Calculated properties

GGA-PBEsol gives Sr3Ga2Ge4O14 (space group P321) a magnetic moment per atom of 0.00 μB per atom.